Na2HI (P4/nmm)
functional: r²SCAN
splitting of the top two valence bands: 0.05 eV

monoclinic RuAgO4F (#12)
functional: r²SCAN
splitting of the top two valence bands: 0.44 eV

cubic In2Zn5Ba3O11 (#216)
functional: r²SCAN
splitting of the top two valence bands: 0.00 eV

rhombohedral NdNaSeS (#160)
functional: r2SCAN+rVV10
splitting of the top two valence bands: 0.00 eV

rhombohedral NaV3O14S2 (#155)
functional: r²SCAN
splitting of the top two valence bands: 0.37 eV

Ca2ZnMoO6 (R3)
functional: r²SCAN
splitting of the top two valence bands: 0.00 eV

orthorhombic Cu2CaO4 (#57)
functional: r²SCAN
splitting of the top two valence bands: 0.00 eV

orthorhombic PtCoCuS4 (#74)
functional: r²SCAN
splitting of the top two valence bands: 0.01 eV

tetragonal SmSF (#129)
functional: r²SCAN
splitting of the top two valence bands: 0.00 eV

orthorhombic MgFr2Se2 (#72)
functional: r2SCAN+rVV10
splitting of the top two valence bands: 0.20 eV

tetragonal Cu2ErPrO2S2 (#99)
functional: r²SCAN
splitting of the top two valence bands: 0.00 eV

triclinic NbHBr6 (#2)
functional: r2SCAN+rVV10
splitting of the top two valence bands: 0.14 eV

orthorhombic PdRb2Cl3F (#38)
functional: r2SCAN+rVV10
splitting of the top two valence bands: 0.10 eV

tetragonal TlFrTe2 (#140)
functional: r2SCAN+rVV10
splitting of the top two valence bands: 0.00 eV

triclinic C22H10Br2F4 (#2)
functional: r2SCAN+rVV10
splitting of the top two valence bands: 0.76 eV

rhombohedral ThSrN2 (#166)
functional: r²SCAN
splitting of the top two valence bands: 0.02 eV

trigonal NpTmSrO6 (#163)
functional: r²SCAN
splitting of the top two valence bands: 0.00 eV

monoclinic K2SbBr5 (#5)
functional: r2SCAN+rVV10
splitting of the top two valence bands: 0.72 eV

tetragonal Bi4Ca8H2O (#139)
functional: r2SCAN+rVV10
splitting of the top two valence bands: 0.08 eV

rhombohedral AcBa2SbO6 (#148)
functional: r²SCAN
splitting of the top two valence bands: 0.00 eV

monoclinic Ca2H3B5O11 (#5)
functional: r²SCAN
splitting of the top two valence bands: 0.15 eV

monoclinic ScAuS2 (#12)
functional: r²SCAN
splitting of the top two valence bands: 0.23 eV

orthorhombic SnSr2BaO5 (#71)
functional: r²SCAN
splitting of the top two valence bands: 0.13 eV

monoclinic C3H5N9O4 (#11)
functional: r2SCAN+rVV10
splitting of the top two valence bands: 0.15 eV

monoclinic SnHfSi2O7 (#5)
functional: r²SCAN
splitting of the top two valence bands: 1.74 eV

triclinic C38H34Br2P2Pd (#2)
functional: r2SCAN+rVV10
splitting of the top two valence bands: 0.05 eV

monoclinic Nb2Cu3K3Se8 (#15)
functional: r2SCAN+rVV10
splitting of the top two valence bands: 0.00 eV

rhombohedral Y3Na4AsS8 (#166)
functional: r²SCAN
splitting of the top two valence bands: 0.44 eV

tetragonal HgCu2SiS4 (#121)
functional: r²SCAN
splitting of the top two valence bands: 0.00 eV

C7H5FO2 (P21/c)
functional: r2SCAN+rVV10
splitting of the top two valence bands: 0.00 eV

C24H24N2O8 (P-1)
functional: r2SCAN+rVV10
splitting of the top two valence bands: 0.19 eV

delafossite AlAuO2 (#166)
functional: r²SCAN
splitting of the top two valence bands: 1.41 eV